With PBEsol on HSE06 geometries, we obtain for a substitutional La impurity at the Hf site in HfO2 (hafnium oxide) (No. 29) (charge +1, spin 1, about C1 symmetry, nucleus: Hf with 7 O at 2.02 to 2.23 Å, 2.19 Å from the atom with the most spin) (remark: a lower, rearranged state exists; the defect's images may have set the spin's place; the electron may be partly the host's own) a spin density integrated over the atom's Voronoi cell of -0.011 electrons.